Computed values

With r2SCAN-D4//ωB97X-D3(BJ), we obtain for the gas-phase reaction RuO4 + Si(OH)3(Si(OH)3) → RuO2(OSi(OH)3)2 (second reactant: a molecular model of an oxygen vacancy, which is an Si-Si bond; surface modeled: silica) (remark: not checked against measurements) an enthalpy change of the reaction at 298 K of -410.3 kJ/mol. Calculations on the gas-phase reaction ZrI4 + NH3 → ZrI3(NH2) + HI with CCSD(T)//PBE0-D3(BJ) (remark: not checked against measurements) yield a reaction enthalpy ΔHr at T = 298 K of 70.7 kJ/mol. Calculations on the gas-phase ligand exchange TiCl4 + Zn(C2H5)2 → Ti(C2H5)Cl3 + Zn(C2H5)Cl with PBE0-D3(BJ)//ωB97X-D3(BJ) (remark: not checked against measurements) yield an enthalpy change of the reaction at 298 K of -20.7 kJ/mol. Calculations on the oxidative addition RuCl4(g) + NH3(g) → RuH(NH2)Cl4(g) with PW6B95-D3(BJ)//ωB97X-D3(BJ) (remark: the same calculation in ωB97M-V missed its lab check on transition metals' reaction enthalpies; a ground state's spin is unsure; spin-contaminated; a species has a lower, rearranged form; a species is a high-lying triplet, not what would really form) yield an enthalpy change of the reaction at 298 K of 164.8 kJ/mol. With PBE0-D3(BJ), we obtain for the gas-phase reaction In(acac)3 + NH3 → In(NH2)(acac)2 + Hacac (acac: acetylacetonato) (remark: not checked against measurements) a reaction enthalpy ΔHr at T = 298 K of 95.7 kJ/mol and a ΔS(298 K, 1 bar) for the reaction of 66 J/(mol K). Calculations on the gas-phase reaction BiH2(NiPr2) → BiH + HNiPr2 with ωB97M-V//PBE0-D3(BJ) (remark: not checked against measurements; spin-orbit coupling is treated only roughly) yield a reaction enthalpy ΔHr at T = 298 K of -35.0 kJ/mol, a ΔrG (298 K, 1 bar) of -79 kJ/mol, a ΔrG (500 K, 1 bar) of -109 kJ/mol and a ΔrG (700 K, 1 bar) of -138 kJ/mol. With ωB97M(2)//PBE0-D3(BJ), we obtain for the gas-phase reaction MoBr3 → MoBr2 + Br (remark: not checked against measurements) a reaction enthalpy ΔrH at T = 298 K of 325.4 kJ/mol. With ωB97M-V//PBE0-D3(BJ), we obtain for the gas-phase reaction SiH2F2 → SiF2 + H2 (remark: not checked against measurements) a reaction enthalpy ΔrH at T = 298 K of 130.2 kJ/mol.